According to full matrix elements in PBEsol, on HSE06's bands, defect chalcopyrite CdIn2Te4 (I-4) has a μ$_h$ from full matrix elements of 120 cm2/V·s.